crystal & space group & case & theory & remark & result \\
\hline
Ir2Ta & - & (010) slab, ≈12-Å-thick layer & DFT (r2SCAN) & - & work function φ 5.08 eV \\
(10-10) CGaHfTa surface & P-3m1, trigonal & thickness t = 13.7 Å & SevenNet-0 (machine-learned potential) & - & surface energy γ 2.14 J/m² \\
Ge3NZr5 & P6_3/mcm, hexagonal & Hf on the Zr site (8-fold site), 10% Hf doping & DFT (r2SCAN) & - & N(E) within ~0.4 eV of E_F 0.424 states/eV per atom \\
CaInZn & P31m, trigonal & Ag on the Zn site, sublattice concentration 1/9 & DFT-PBEsol & - & substitution energy -0.04 eV \\
La2O7Zr2 & Fd-3m, cubic & Te on the Zr site, sublattice concentration 1/8 & HSE12 & - & computed maximum bandgap in the neighbourhood of the Fermi energy 4.779 eV; computed ε(lowest unoccupied) − ε(highest occupied) 4.779 eV \\
V2GaC & R-3m & (11-20) surface, 7.3 Å film & DFT (r2SCAN) & - & surface energy γ 2.60 J/m² \\
Hf5Si3 & P-31m & Pd substituting for Hf (15-fold site), 1 in 30 & DFT (r2SCAN) & - & N(E) within ~0.4 eV of E_F 0.465 states/eV per atom \\
Mg6TiO8 & Fm-3m & Sb substituting for Mg, 1 in 24 & DFT (LDA) & doubtful: it includes the strain energy of another functional's geometry & substitution energy 7.15 eV \\
GeMgY & I4/mmm, tetragonal & Sn on the Ge site, sublattice concentration 1/10 & DFT-PBEsol & - & substitution energy 0.33 eV \\
ZnAl4GeN6 & Cm & neutral Al vacancy (site 1 of 2), 36-atom cell & r²SCAN+rVV10 & - & total spin magnetic moment of the cell 3 μB; highest spin magnetic moment among all atomic sites 0.616 μB \\
FeInSc2 & P4/mmm, tetragonal & - & DFT-PBEsol & - & computed band-gap energy 0.00 eV \\
AsCZr3 & Cmcm, orthorhombic & P on the As site, sublattice concentration 1/6 & hybrid DFT (HSE06) & - & N(E) within ~0.4 eV of E_F 0.327 states/eV per atom \\